## Zn<sub>3</sub>InAlSe<sub>6</sub> (space group R3, no. 146)
PBEsol+D3(BJ) results
theoretical electronic band gap: 1.24 eV